Computed values

At the DD-r2SCAN level, the W_Hf defect in ferroelectric orthorhombic HfO2 (N↑ − N↓ equivalent to 2 μB at q = 0 and 3 μB at q = -1) (remark: such values missed their lab check) shows a photoluminescence linewidth at 0 K for recombination of a valence-band hole with the defect in charge state -1 of 0.49 eV. According to DD-r2SCAN, a P_Si-V_C pair in 4H-SiC (hk pair with h on the Si sublattice and k on the C sublattice, net magnetic moment 1 μB when the charge is 0 and 0 μB when it is -1) (remark: such values missed their lab check) has a photoluminescence linewidth at 0 K for recombination of a valence-band hole with the defect in charge state -1 of 0.36 eV. At the HISS level, the Au_Hf defect in HfZrO4 in Pc (N↑ − N↓ equivalent to 1 μB at q = -2 and 0 μB at q = -3) (remark: it has rearranged away from the named sites; one vibration describes it poorly; the host also self-traps holes; such values missed their lab check) shows a photoluminescence linewidth at 0 K for recombination of a valence-band hole with the defect in charge state -3 of 0.40 eV. According to HISS, Pt on Si's site next to interstitial C in diamond cubic Si in Fd-3m (net spin 1 μB at charge +1 and 0 μB at charge 0, in a metastable form at charge 0) (remark: the same atoms are lower as another defect; a lower electronic state was found; such values missed their lab check) has a spectral width of the emission at T = 0 K (e⁻ capture, initial q = +1) of 0.13 eV and a photoluminescence linewidth at 0 K for recombination of a valence-band hole with the defect in charge state 0 of 0.14 eV. According to HISS, an O_N-V_N pair in beta-Si3N4 (N sites: CN = 3 to Si, d_avg = 1.73 Å, and CN = 3 to Si, d_avg = 1.74 Å, M = 0 μB (q = 0), 1 μB (q = -1), metastable at q = 0) (remark: such values missed their lab check) has a spectral width of the emission at T = 0 K (e⁻ capture, initial q = 0) of 0.60 eV and a photoluminescence linewidth at 0 K for recombination of a valence-band hole with the defect in charge state -1 of 0.52 eV. According to DFT-HSE06, Ir on Ti's site in rutile TiO2 in P42/mnm (net spin 1 μB at charge 0 and 0 μB at charge -1) (remark: depends on the cell's size; such values missed their lab check) has a spectral width of the emission at T = 0 K (e⁻ capture, initial q = 0) of 0.43 eV. According to DFT-r2SCAN, the Na_C defect in C in Fd-3m (N↑ − N↓ equivalent to 3 μB at q = 0 and 2 μB at q = -1) (remark: the spin is unsure; such values missed their lab check) has a spectral width of the emission at T = 0 K (e⁻ capture, initial q = 0) of 0.04 eV and a photoluminescence linewidth at 0 K for recombination of a valence-band hole with the defect in charge state -1 of 0.12 eV. At the HISS level, a N_As-H_i pair in ZB GaAs (N↑ − N↓ equivalent to 0 μB at q = +1 and 1 μB at q = 0) (remark: such values missed their lab check) shows a spectral width of the emission at T = 0 K (e⁻ capture, initial q = +1) of 0.12 eV and a photoluminescence linewidth at 0 K for recombination of a valence-band hole with the defect in charge state 0 of 0.21 eV. According to DFT-HSE06, the Pd_Zr defect in m-ZrO2 (N↑ − N↓ equivalent to 0 μB at q = 0 and 1 μB at q = -1) (remark: such values missed their lab check) has a spectral width of the emission at T = 0 K (e⁻ capture, initial q = 0) of 0.62 eV. At the DFT-HSE06 level, a Fe_Ga-Sn_Ga pair in α-GaN (spin magnetic moments of 5 and 4 μB in charge states +1 and 0, respectively, metastable in charge state 0) (remark: such values missed their lab check) shows a photoluminescence linewidth at 0 K for recombination of a valence-band hole with the defect in charge state 0 of 0.46 eV.